Calculated properties

According to r2SCAN+rVV10, monoclinic Cd$_2$Ge$_2$AsP$_3$ (#5) (temperature: 300) has a largest eigenvalue of κ$_{lat}$ (r2SCAN, phonon BTE, T = 300 K) of 10.89 W/(m·K), an average lattice thermal conductivity κ$_L$ at 300 K without isotope scattering (Boltzmann transport equation, r2SCAN) of 10.49 W/(m·K), a four-phonon contribution to the total scattering rate of heat-carrying phonons at 300 K (BTE, r2SCAN) of 12.2 %, a phonon mean-free-path at a normalised accumulated thermal conductivity of 0.5 at 300 K (Peierls–Boltzmann equation, r²SCAN) of 290.7 nm, a lattice thermal conductivity along the a axis at 300 K from the Boltzmann transport equation with r2SCAN of 10.19 W/(m·K) and a r2SCAN lattice thermal conductivity κ$_L$ in the b direction at 300 K from the phonon Boltzmann equation of 9.65 W/(m·K).
According to r2SCAN+rVV10, AlSe (P63/mmc) has a largest eigenvalue of κ$_{lat}$ (r2SCAN, phonon BTE, T = 300 K) of 34.31 W/(m·K).